Computed values

crystal  symmetry  case  method  remark  ⁹¹Zr quadrupole coupling constant C_Q [MHz]
m-zirconium dioxide  -  Cr atom occupying a Zr lattice site, charge 0, spin 1, about C1 symmetry, nucleus: Zr with 7 O at 2.04 to 2.28 Å, 3.1 Å from the atom with the most spin  DD-PBE0 on HSE06 geometries  not checked against measurements  -25.8
HfZrO4  Pc  W on Hf's site next to interstitial H, polar orthorhombic phase, Hf and Zr in alternate (001) planes, charge +1, spin 1, about C1 symmetry, nucleus: Zr with 7 O at 2.03 to 2.27 Å, 3.37 Å from the atom with the most spin  r²SCAN on HSE06 geometries  not checked against measurements  21.7